Within HSE06 ΔSCF, a Ga atom (bonded to 4 N at 1.94 to 1.97 Å; 3.0 Å from the defect's centre; 5.9 Å into the GaN from the interface at the Ga face (0001) of GaN) at interstitial H (charge +1; 4.7 Å into the GaN from the interface at the Ga face (0001) of GaN) in a stack of polar-oriented GaN with SiO2 overlayers (remark: atoms' shifts narrowly missed their lab check; one small model of the interface) is found to have a ΔBE(Ga 2p) vs. the interior average of defect-free GaN of 0.40 eV.